Calculated properties

- the aqueous cleavage of the Si-C bond of Si(OH)2F-CH3 (a cluster model of a low-k organosilicate) by OH⁻ with N(CH3)4⁺, 3 further explicit waters, etchant at 1 mol/L, its parts already together, associative path: r2SCAN-D4/SMD//B3LYP-D4 (remark: this method missed its lab check) Gibbs energy of the reactant complex relative to the separated reactants (25 °C) -26.7 kJ/mol, Gibbs energy of the first transition state relative to the separated reactants (Si-O forms, 25 °C) 27.9 kJ/mol, Gibbs energy of the intermediate relative to the separated reactants (adduct, 25 °C) 4.1 kJ/mol, Gibbs energy of the second transition state relative to the separated reactants (Si-C breaks and H transfer, 25 °C) 101.0 kJ/mol, Gibbs energy of the product complex relative to the separated reactants (25 °C) -114.7 kJ/mol
- the aqueous cleavage of the Mo-O bond of MoO2(OH)-OMoO2OH (a cluster model of MoO3) by F⁻, no further explicit waters, etchant at 1 mol/L, a path on which the metal first binds the new group: PBE0-D3(BJ)/SMD//B3LYP-D4 (remark: this method missed its lab check; includes the metal's uptake of water; the metal may hold too few waters; with so few waters the separated reactants lie too high, so the etchant seems too reactive; forms with a further bridge, which can be much lower, were left out) Gibbs energy of the reactant complex relative to the separated reactants (25 °C) -96.8 kJ/mol, Gibbs energy of the first transition state relative to the separated reactants (Mo-F forms and H transfer, 25 °C) -77.6 kJ/mol, Gibbs energy of the intermediate relative to the separated reactants (with the bond whole and a new group other than water on the metal, 25 °C) -101.2 kJ/mol, Gibbs energy of the product complex relative to the separated reactants (25 °C) -98.1 kJ/mol
- HF2⁻-mediated aqueous cleavage, with NH4⁺, of the Si-Si bond of Si(OH)2-Si on a cage edge, in a ten-atom silicon cluster model capped with H mimicking a (100) face, extra explicit H2O: 3, etchant: 1 mol/L, preassociated, mechanism: associative: PBE0-D3(BJ)/SMD//B3LYP-D4 (remark: this method missed its lab check) Gibbs energy of the reactant complex relative to the separated reactants (25 °C) 4.5 kJ/mol, Gibbs energy of the first transition state relative to the separated reactants (Si-F forms, 25 °C) 55.0 kJ/mol, Gibbs energy of the first intermediate relative to the separated reactants (adduct, 25 °C) 46.7 kJ/mol, Gibbs energy of the second transition state relative to the separated reactants (Si-Si breaks, 25 °C) 42.0 kJ/mol, Gibbs energy of the second intermediate relative to the separated reactants (with the bond broken and a new group on the center, 25 °C) 27.8 kJ/mol, Gibbs energy of the third transition state relative to the separated reactants (3 H transfers, 25 °C) 33.2 kJ/mol
- the aqueous cleavage of the Ge-Se bond of GeH2(OH)-SeGeH3 (a cluster model of GeSe) by water, 3 further explicit waters, in pure water, direct path with no adduct: LC-ωPBE-D3(BJ)/SMD//B3LYP-D4 (remark: this method missed its lab check) Gibbs energy of the reactant complex relative to the separated reactants (25 °C) 14.2 kJ/mol, Gibbs energy of the transition state relative to the separated reactants (Ge-O forms, Ge-Se breaks and H transfer, 25 °C) 74.2 kJ/mol, Gibbs energy of the product complex relative to the separated reactants (25 °C) 56.9 kJ/mol
- aqueous HF2⁻ etching of the Si–O bond in Si(C(CH3)3)(OH)2-OSiH3, a cluster model of a low-κ film or silane monolayer, 3 extra explicit H2O, [etchant] = 1 M, associative pathway: LC-ωPBE-D3(BJ)/SMD//B3LYP-D4 (remark: this method missed its lab check) Gibbs energy of the reactant complex relative to the separated reactants (25 °C) 18.3 kJ/mol, Gibbs energy of the first transition state relative to the separated reactants (Si-F forms, 25 °C) 80.2 kJ/mol, Gibbs energy of the intermediate relative to the separated reactants (adduct, 25 °C) 66.8 kJ/mol, Gibbs energy of the second transition state relative to the separated reactants (Si-O breaks and H transfer, 25 °C) 66.4 kJ/mol, Gibbs energy of the product complex relative to the separated reactants (25 °C) 12.9 kJ/mol
- reaction of the OH⁻ anion with AlCl2(H2O)–NH2 (model compound for AlN) that cleaves the Al–N linkage in water, extra explicit H2O: 3, etchant: 1 mol/L, reaction type: hydrolysis: DLPNO-CCSD(T)/CBS//B3LYP-D4 plus ωB97M-V/SMD solvation (remark: this method missed its lab check; includes the metal's uptake of water; the metal may hold too few waters) Gibbs energy of the reactant complex relative to the separated reactants (25 °C) -56.6 kJ/mol, Gibbs energy of the transition state relative to the separated reactants (Al-N breaks, 25 °C) -29.3 kJ/mol, Gibbs energy of the product complex relative to the separated reactants (25 °C) -54.6 kJ/mol
- B-O bond cleavage in B(OH)2-OSi(OH)3 (a borosilicate glass cluster model) by F⁻ in aqueous solution, no extra explicit H2O, [etchant] = 1 M, associative mechanism: PBE0-D3(BJ)/SMD//B3LYP-D4 (remark: this method missed its lab check; with so few waters the separated reactants lie too high, so the etchant seems too reactive) Gibbs energy of the reactant complex relative to the separated reactants (25 °C) -67.8 kJ/mol, Gibbs energy of the first transition state relative to the separated reactants (B-F forms, 25 °C) -27.0 kJ/mol, Gibbs energy of the intermediate relative to the separated reactants (adduct, 25 °C) -67.5 kJ/mol, Gibbs energy of the second transition state relative to the separated reactants (B-O breaks, 25 °C) 17.2 kJ/mol, Gibbs energy of the product complex relative to the separated reactants (25 °C) -36.5 kJ/mol
- the aqueous cleavage of the Si-H bond of Si(SiH3)F2-H (a cluster model of silicon) by HF with H3O⁺, 3 further explicit waters, etchant at 1 mol/L, its parts already together, associative path: DLPNO-CCSD(T)/CBS//B3LYP-D4 plus ωB97M-V/SMD solvation (remark: this method missed its lab check) Gibbs energy of the reactant complex relative to the separated reactants (25 °C) 34.5 kJ/mol, Gibbs energy of the intermediate relative to the separated reactants (adduct, 25 °C) 44.1 kJ/mol, Gibbs energy of the second transition state relative to the separated reactants (Si-H breaks and H transfer, 25 °C) 73.6 kJ/mol, Gibbs energy of the product complex relative to the separated reactants (25 °C) -85.2 kJ/mol
- germanium Ge-Ge bond oxidation (aqueous, oxidizer H2SO5, cluster model Ge(GeH3)2(OH)-GeH3), concerted oxidation pathway, 3 extra explicit waters, 1 mol L⁻¹ pre-associated etchant: r2SCAN-D4/SMD//B3LYP-D4 (remark: this method missed its lab check) Gibbs energy of the reactant complex relative to the separated reactants (25 °C) 7.2 kJ/mol, Gibbs energy of the transition state relative to the separated reactants (2 Ge-O bonds form, Ge-Ge breaks, O-O breaks and H transfer, 25 °C) 53.7 kJ/mol, Gibbs energy of the product complex relative to the separated reactants (25 °C) -368.8 kJ/mol
- the aqueous cleavage of the Si-Si bond of SiH2(SiH3)-SiH3 (a cluster model of silicon) by HF with acetic acid, 3 further explicit waters, etchant at 1 mol/L, its parts already together, associative path: ωB97M-V/SMD//B3LYP-D4 (remark: this method missed its lab check) Gibbs energy of the reactant complex relative to the separated reactants (25 °C) 27.3 kJ/mol
- aqueous reaction of water with the HfO2 model cluster Hf(OH)3-OHf(OH)3 that breaks the Hf–O bond, 1 M etchant, no further explicit water, hydrolysis: ωB97M-V/C-PCM//B3LYP-D4 (remark: this method missed its lab check; includes the metal's uptake of water; the metal may hold too few waters; forms with a further bridge, which can be much lower, were left out) Gibbs energy of the reactant complex relative to the separated reactants (25 °C) -35.1 kJ/mol, Gibbs energy of the transition state relative to the separated reactants (Hf-O breaks, 25 °C) 38.9 kJ/mol, Gibbs energy of the product complex relative to the separated reactants (25 °C) 43.1 kJ/mol
- the aqueous cleavage of the Si-O bond of Si(OH)F2-OSiH3 (a cluster model of SiO2) by HF, 1 further explicit water, etchant at 1 mol/L, associative path: LC-ωPBE-D3(BJ)/SMD//B3LYP-D4 (remark: this method missed its lab check) Gibbs energy of the reactant complex relative to the separated reactants (25 °C) 23.1 kJ/mol, Gibbs energy of the first transition state relative to the separated reactants (Si-F forms and H transfer, 25 °C) 43.6 kJ/mol, Gibbs energy of the first intermediate relative to the separated reactants (adduct, 25 °C) 42.0 kJ/mol, Gibbs energy of the second transition state relative to the separated reactants (H transfer, 25 °C) 47.3 kJ/mol, Gibbs energy of the second intermediate relative to the separated reactants (adduct, 25 °C) 15.1 kJ/mol, Gibbs energy of the third transition state relative to the separated reactants (2 H transfers, 25 °C) 53.1 kJ/mol
- reaction of ZrF3-NH2 (a model cluster for the oxidized zirconium nitride surface) with H2O2 in water that breaks the Zr–N bond without O–O cleavage, extra explicit waters: 3, etchant: 1 M, path: new group binds to the metal first: PBE0-D3(BJ)/SMD//B3LYP-D4 (remark: this method missed its lab check; includes the metal's uptake of water; the metal may hold too few waters) Gibbs energy of the reactant complex relative to the separated reactants (25 °C) -126.5 kJ/mol, Gibbs energy of the first transition state relative to the separated reactants (Zr-O forms, 25 °C) -105.0 kJ/mol, Gibbs energy of the first intermediate relative to the separated reactants (with the bond whole and a new group other than water on the metal, 25 °C) -113.9 kJ/mol, Gibbs energy of the second transition state relative to the separated reactants (3 H transfers, 25 °C) -102.6 kJ/mol, Gibbs energy of the second intermediate relative to the separated reactants (with the bond whole and a new group other than water on the metal, 25 °C) -144.3 kJ/mol, Gibbs energy of the third transition state relative to the separated reactants (Zr-N breaks, 25 °C) -87.2 kJ/mol
- oxidation of the silicon model compound SiH(SiH3)F–H at the Si–H bond with AcOOH in water, 3 extra explicit H2O, [etchant] = 1 M, multistep oxidation pathway: r2SCAN-D4/SMD//B3LYP-D4 (remark: this method missed its lab check) Gibbs energy of the reactant complex relative to the separated reactants (25 °C) 22.0 kJ/mol, Gibbs energy of the first transition state relative to the separated reactants (Si-O forms and H transfer, 25 °C) 29.5 kJ/mol, Gibbs energy of the intermediate relative to the separated reactants (adduct, 25 °C) 29.5 kJ/mol, Gibbs energy of the second transition state relative to the separated reactants (H-O forms, Si-H breaks, O-O breaks and H transfer, 25 °C) 39.1 kJ/mol, Gibbs energy of the product complex relative to the separated reactants (25 °C) -416.5 kJ/mol
- the aqueous cleavage of the Si-O bond of Si(CH3)2(OH)-OSi(OH)3 (a cluster model of a low-k organosilicate) by HF with HCl, 3 further explicit waters, etchant at 1 mol/L, its parts already together, associative path: ωB97M-V/C-PCM//B3LYP-D4 (remark: this method missed its lab check) Gibbs energy of the reactant complex relative to the separated reactants (25 °C) 0.1 kJ/mol, Gibbs energy of the first transition state relative to the separated reactants (Si-F forms and 2 H transfers, 25 °C) 36.3 kJ/mol, Gibbs energy of the intermediate relative to the separated reactants (adduct, 25 °C) 36.6 kJ/mol, Gibbs energy of the second transition state relative to the separated reactants (Si-O breaks and 2 H transfers, 25 °C) 55.0 kJ/mol, Gibbs energy of the product complex relative to the separated reactants (25 °C) -10.4 kJ/mol
- aqueous reaction between the OH⁻ anion and Si(SiH3)3-H (a cluster analogue of silicon) that breaks the Si–H bond, etchant 1 mol dm⁻³, 1 additional explicit solvent water, associative mechanism: r2SCAN-D4/SMD//B3LYP-D4 (remark: this method missed its lab check; with so few waters the separated reactants lie too high, so the etchant seems too reactive) Gibbs energy of the reactant complex relative to the separated reactants (25 °C) 26.9 kJ/mol, Gibbs energy of the first transition state relative to the separated reactants (Si-O forms, 25 °C) 33.8 kJ/mol, Gibbs energy of the intermediate relative to the separated reactants (adduct, 25 °C) 10.5 kJ/mol, Gibbs energy of the second transition state relative to the separated reactants (Si-H breaks and H transfer, 25 °C) 47.5 kJ/mol, Gibbs energy of the product complex relative to the separated reactants (25 °C) -66.8 kJ/mol
- reaction of the OH⁻ anion with In(OH)2(H2O)–AsH2 (model compound for InAs) that cleaves the In–As linkage in water, extra explicit H2O: 2, etchant: 1 mol/L, reaction type: hydrolysis: ωB97M-V/C-PCM//B3LYP-D4 (remark: this method missed its lab check; includes the metal's uptake of water; the metal may hold too few waters) Gibbs energy of the reactant complex relative to the separated reactants (25 °C) -73.6 kJ/mol, Gibbs energy of the intermediate relative to the separated reactants (with the bond broken and no new group other than water on the metal, 25 °C) 25.3 kJ/mol, Gibbs energy of the second transition state relative to the separated reactants (H transfer, 25 °C) 36.4 kJ/mol, Gibbs energy of the product complex relative to the separated reactants (25 °C) -9.3 kJ/mol
- OH⁻/N(CH3)4⁺ etching of the Ge-H bond of GeH3-H in water, extra explicit H2O: 3, etchant: 1 mol/L, preassociated, mechanism: associative: PBE0-D3(BJ)/SMD//B3LYP-D4 (remark: this method missed its lab check) Gibbs energy of the reactant complex relative to the separated reactants (25 °C) 18.0 kJ/mol, Gibbs energy of the first intermediate relative to the separated reactants (adduct, 25 °C) 99.3 kJ/mol, Gibbs energy of the second intermediate relative to the separated reactants (with the bond broken and a new group on the center, 25 °C) 94.2 kJ/mol, Gibbs energy of the product complex relative to the separated reactants (25 °C) 16.3 kJ/mol
- the aqueous cleavage of the W-O bond of WO2(OH)-OWO2OH (a cluster model of WO3) by F⁻, 3 further explicit waters, etchant at 1 mol/L, a path on which the metal first binds the new group: r2SCAN-D4/SMD//B3LYP-D4 (remark: this method missed its lab check; includes the metal's uptake of water; the metal may hold too few waters; forms with a further bridge, which can be much lower, were left out) Gibbs energy of the reactant complex relative to the separated reactants (25 °C) -58.2 kJ/mol, Gibbs energy of the first transition state relative to the separated reactants (W-F forms, 25 °C) -48.1 kJ/mol, Gibbs energy of the intermediate relative to the separated reactants (with the bond whole and a new group other than water on the metal, 25 °C) -85.4 kJ/mol, Gibbs energy of the product complex relative to the separated reactants (25 °C) -62.8 kJ/mol
- the aqueous cleavage of the Ge-Si bond of GeH2F-SiH3 (a cluster model of SiGe) by OH⁻, 3 further explicit waters, etchant at 1 mol/L, associative path: DLPNO-CCSD(T)/CBS//B3LYP-D4 plus ωB97M-V/SMD solvation (remark: this method missed its lab check) Gibbs energy of the reactant complex relative to the separated reactants (25 °C) 31.1 kJ/mol, Gibbs energy of the first intermediate relative to the separated reactants (adduct, 25 °C) -2.3 kJ/mol, Gibbs energy of the second intermediate relative to the separated reactants (with the bond broken and a new group on the center, 25 °C) 78.5 kJ/mol, Gibbs energy of the third intermediate relative to the separated reactants (with the bond broken and a new group on the center, 25 °C) 90.5 kJ/mol, Gibbs energy of the fourth transition state relative to the separated reactants (H transfer, 25 °C) 99.5 kJ/mol, Gibbs energy of the product complex relative to the separated reactants (25 °C) -17.5 kJ/mol
- silicon nitride wet-etch step in which aqueous H3O⁺ breaks the Si-N bond of the model cluster Si(OH)3-NHSiH3 by acid hydrolysis, 2 extra explicit H2O, [etchant] = 1 M, associative pathway: DLPNO-CCSD(T)/CBS//B3LYP-D4 plus ωB97M-V/SMD solvation (remark: this method missed its lab check) Gibbs energy of the reactant complex relative to the separated reactants (25 °C) 13.2 kJ/mol, Gibbs energy of the first transition state relative to the separated reactants (Si-O forms, 25 °C) 23.4 kJ/mol, Gibbs energy of the intermediate relative to the separated reactants (adduct, 25 °C) 5.1 kJ/mol, Gibbs energy of the second transition state relative to the separated reactants (Si-N breaks and H transfer, 25 °C) 38.3 kJ/mol, Gibbs energy of the product complex relative to the separated reactants (25 °C) -46.4 kJ/mol
- the aqueous cleavage of the Si-Si bond of SiF3-SiF3 (a cluster model of silicon) by OH⁻, 3 further explicit waters, etchant at 1 mol/L, associative path: PBE0-D3(BJ)/SMD//B3LYP-D4 (remark: this method missed its lab check) Gibbs energy of the reactant complex relative to the separated reactants (25 °C) 41.4 kJ/mol, Gibbs energy of the first transition state relative to the separated reactants (Si-O forms and H transfer, 25 °C) 47.3 kJ/mol, Gibbs energy of the first intermediate relative to the separated reactants (adduct, 25 °C) -107.7 kJ/mol, Gibbs energy of the second transition state relative to the separated reactants (Si-Si breaks, 25 °C) -63.8 kJ/mol, Gibbs energy of the second intermediate relative to the separated reactants (with the bond broken and a new group on the center, 25 °C) -72.5 kJ/mol, Gibbs energy of the third intermediate relative to the separated reactants (with the bond broken and a new group on the center, 25 °C) -72.3 kJ/mol
- Si–Si hydrolysis of Si(SiH3)2(OH)-SiH3 (silicon cluster model, aqueous, NH3-assisted), 1 M etchant, +3 explicit H2O, direct reaction, no adduct formed: ωB97M-V/C-PCM//B3LYP-D4 (remark: this method missed its lab check) Gibbs energy of the reactant complex relative to the separated reactants (25 °C) 22.0 kJ/mol, Gibbs energy of the first transition state relative to the separated reactants (Si-O forms, Si-Si breaks and H transfer, 25 °C) 64.9 kJ/mol, Gibbs energy of the intermediate relative to the separated reactants (with the bond broken and a new group on the center, 25 °C) 43.2 kJ/mol, Gibbs energy of the second transition state relative to the separated reactants (H transfer, 25 °C) 45.7 kJ/mol, Gibbs energy of the product complex relative to the separated reactants (25 °C) -67.8 kJ/mol
- reaction of the HF2⁻ anion with SiF3–OSi(OH)3 (model compound for SiO2) that cleaves the Si–O linkage in water, 4 extra explicit H2O, [etchant] = 1 M, associative pathway: LC-ωPBE-D3(BJ)/SMD//B3LYP-D4 (remark: this method missed its lab check) Gibbs energy of the reactant complex relative to the separated reactants (25 °C) 7.3 kJ/mol, Gibbs energy of the first intermediate relative to the separated reactants (adduct, 25 °C) -30.9 kJ/mol, Gibbs energy of the second transition state relative to the separated reactants (Si-F forms and H transfer, 25 °C) -6.1 kJ/mol, Gibbs energy of the second intermediate relative to the separated reactants (adduct, 25 °C) -29.7 kJ/mol, Gibbs energy of the third intermediate relative to the separated reactants (adduct, 25 °C) -44.4 kJ/mol, Gibbs energy of the fourth transition state relative to the separated reactants (Si-O breaks, 25 °C) -20.2 kJ/mol